Calculated properties

Compound	Symmetry	System	Theory	Remark	Result
AgNi2GaF8	Cmmm, #65	-	r²SCAN50	-	computed widest gap near the Fermi level 7.020 eV; computed gap between filled and empty levels 7.020 eV; largest spin moment on one atom 1.869 μB
sigma-Ni2P2O7	-	(010) face, 9.8 Å slab	HSE06	not the ground state	net moment 0.36 μB per atom